Calculated properties

compound & symmetry & case & functional & remark & principal ¹¹B hyperfine coupling constant of smallest magnitude [MHz] & principal ¹¹B hyperfine coupling constant with the second-largest absolute value [MHz] & principal ¹¹B hyperfine coupling constant with the largest absolute value [MHz] & core polarisation term of the ¹¹B isotropic HFCC [MHz] \\
\hline
alpha-quartz SiO2 & P3221 & B on Si's site next to Sn on Si's site, charge 0, spin 1/2, about C1 symmetry, nucleus: B with 4 O at 1.40 to 1.50 Å, part of the defect, 1.5 Å from the atom with the most spin & HSE06 & in a test radical the isotropic part was over 25% off the all-electron value & -15.9 & -17.3 & -24.4 & 1.53 \\